First-principles data

[DFT-r2SCAN] Zr3Sb (I-4): ΔHf = -0.58 eV atom⁻¹
[DFT-r2SCAN] intermetallic Ti₆AgBi (Amm2): closest Ti–Ti contact distance = 2.75 Å, Ti–Ag nearest-neighbor distance = 2.83 Å, Ti–Bi nearest-neighbor distance = 2.89 Å
[DFT-r2SCAN] intermetallic Mg₂ZnAl₂ (P4/mbm): Zn–Al nearest-neighbor distance = 2.54 Å, Mg–Al nearest-neighbor distance = 2.86 Å
[DFT-r2SCAN] intermetallic SrZrCu₄Al₂ (P6̄m2): unscreened free-carrier plasma energy ħω_p = 3.60 eV, minimum unscreened ħω_p over polarizations = 1.83 eV, lowest plasmon excitation energy = 13.33 eV, total solar absorptance of an opaque surface = 46 %, visible light transmittance of a 10 nm film = 26 %, hyperbolic bandwidth = 0.12 eV
[r²SCAN+rVV10] BiInS₂ (bismuth indium sulfide) (P2₁/m): elastic stiffness C46 = 3.9 GPa
[DFT-r2SCAN] intermetallic PdAu₅Zn₂ (Pbam): plasma frequency ωp = 5.39 eV, square root of the mean-square Fermi velocity = 7.38 ×10⁵ m/s, ρλ = 13.4 ×10⁻¹⁶ Ω m², lowest free-carrier plasma energy = 5.06 eV, maximum plasma frequency = 5.80 eV, resistivity scaling figure of merit ρλ for the best axis = 12.0 ×10⁻¹⁶ Ω m²
[r²SCAN+rVV10] C₂₂H₃₆N₄O₈ (P1̄): H–N nearest-neighbor distance = 1.03 Å, C–H nearest-neighbor distance = 1.08 Å, C–O nearest-neighbor distance = 1.26 Å, C–N nearest-neighbor distance = 1.36 Å
[DFT-r2SCAN] intermetallic Ti₃Nb₂Zn₃ (Immm): ρλ along the worst axis = 39.5 ×10⁻¹⁶ Ω m²